Computed values

Task: estimate the r2SCAN ΔSCF on r2SCAN+rVV10 geometries result for a surface Hf atom (bonded to 5 O and N, and to S of the adsorbate; 1.2 Å below the adsorbate-free surface's top heavy atom) beside intact adsorbed EtSH on aminated monoclinic HfO$_{2}$(001) (bridging NH$_{2}$: 3.8 nm⁻², bridging OH: 3.8 nm⁻²) (coverage = 0.95/nm2) (remark: its lab check passed, but had no case like this; the surface is metastable, as it has a lower form; its calibration, in a metal, may not carry over; less sure for a transition metal in a compound).
Answer: core-level Hf 4f7/2 binding energy (from the vacuum level of the adsorbate-free surface, calibrated to one measured line) 20.60 eV